1. glassy Zr19.5Al5.9Hf5.9Y3.5O65.1: r2SCAN with HSE06's shift (remark: a learned potential made the glass) calculated optical gap E_opt from Tauc extrapolation 5.28 eV, index of refraction at 633 nm 2.092
2. glassy Al17.7Hf12.8Ta5O64.5: DFT-r2SCAN (remark: a learned potential made the glass) εs 13.3
3. glassy Si28.2Y4.1Al2.1O65.6: DFT-r2SCAN (remark: a learned potential made the glass) εs 5.10
4. amorphous Hf44Al34Ta22 oxide: DFT-r2SCAN (remark: a learned potential made the glass) εs 14.7
5. amorphous Sn80Zn20 oxide: DFT-r2SCAN (remark: a learned potential made the glass) εs 14.4
6. glassy Al33.3Sr5.3Zr2O59.3: r2SCAN+rVV10 (remark: a learned potential made the glass) gravimetric density 3.483 g/cm^3, Young's modulus of elasticity 116 GPa, average cation coordination number 4.89, bond length (mean) 1.983 angstrom, formation energy E_f -3.27 eV per atom
7. amorphous Si44C28N28 at 2.379 g/cm³: r2SCAN+rVV10 (remark: a learned potential made the glass) Young's modulus of elasticity 173 GPa, bond length (mean) 1.833 angstrom, formation energy E_f -0.207 eV per atom, calculated pressure -5.6 GPa
8. glassy Si24Ba8.5Al4.4O63.1: r2SCAN with HSE06's shift (remark: a learned potential made the glass) calculated optical gap E_opt from Tauc extrapolation 6.31 eV, index of refraction at 633 nm 1.579
9. glassy Hf18.3Zr13.4Si6.5O32.8N29.1: r2SCAN+rVV10 (remark: a learned potential made the glass) gravimetric density 7.433 g/cm^3, Young's modulus of elasticity 155 GPa, average cation coordination number 5.70, bond length (mean) 2.098 angstrom, formation energy E_f -2.60 eV per atom
10. glassy In15.3Si8.9Ga8.2Sn4.8O62.8: r2SCAN+rVV10 (remark: a learned potential made the glass) gravimetric density 5.340 g/cm^3, Young's modulus of elasticity 89.6 GPa, average cation coordination number 4.94, bond length (mean) 1.983 angstrom, formation energy E_f -2.12 eV per atom
11. amorphous As42Ge13Te25Se20: r2SCAN with HSE06's shift (remark: a learned potential made the glass; this method failed a lab check: Tauc gap, between like materials) calculated optical gap E_opt from Tauc extrapolation 0.945 eV
12. glassy Zr28.6Al8.5O48.4N14.5: r2SCAN+rVV10 (remark: a learned potential made the glass) gravimetric density 5.066 g/cm^3, Young's modulus of elasticity 154 GPa, average cation coordination number 5.82, bond length (mean) 2.092 angstrom, formation energy E_f -3.06 eV per atom
13. amorphous Ta65Si21Hf14 oxide: r2SCAN+rVV10 (remark: a learned potential made the glass) gravimetric density 6.724 g/cm^3, Young's modulus of elasticity 86.1 GPa, average cation coordination number 5.30, bond length (mean) 1.917 angstrom, formation energy E_f -3.09 eV per atom
14. glassy Hf28.6Mg7.1O64.3: r2SCAN with HSE06's shift (remark: a learned potential made the glass) calculated optical gap E_opt from Tauc extrapolation 5.60 eV, index of refraction at 633 nm 2.049
15. glassy germanium-arsenic-tellurium-selenium (35 at.% Ge, 15 at.% As, 11 at.% Te and 39 at.% Se): a learned potential specific mass 4.629 g/cm^3, atomic number density 34.21 atoms/nm³, MCN 2.885
16. glassy Sn23.4Si7.6Mg3.4O65.5: r2SCAN with HSE06's shift (remark: a learned potential made the glass) index of refraction at 633 nm 1.912